Computed values

| Compound | Space group | Case | expt. | Functional | Result |
|---|---|---|---|---|---|
| Mo2SrSiGeC | #99 | - | - | vdW-DF-cx | DOS near E_F (about ±0.4 eV) 0.482 states/eV per atom |
| titanium niobium carbide (Ti4NbC4) | #87 | - | - | HSE | wavenumber of the lowest-lying optical phonon at the Brillouin zone centre (negative if imaginary) 182.3 cm^-1 |
| Fe-Pt-Ga compound Fe2Pt2Ga | #12 | - | - | optB86b-vdW | magnetization M 1.11 μB/atom |
| TlKSeS | #46 | ε_[010] = +0.75%, uniaxial | - | HSE | calculated lowest direct band-gap energy E_dir 2.128 eV |
| A-type yttria | - | ε_[1-100] = +1.5%, uniaxial | unstrained Y2O3 (Ia-3): band gap = 5.6 eV (approximate) | GGA-PBEsol | calculated lowest direct band-gap energy E_dir 4.509 eV |
| W2V2SSe7 | P3m1 | on the lattice of W2Mo2SSe7 | - | LDA | magnetization M 0.13 μB/atom |
| Ti-Al compound Ti2Al | #194 | - | - | r²SCAN | bulk modulus B_0 123 GPa |
| Li2Cs2OIBr | #107 | - | - | GGA-PBEsol | electron effective mass m* 0.59 m_e |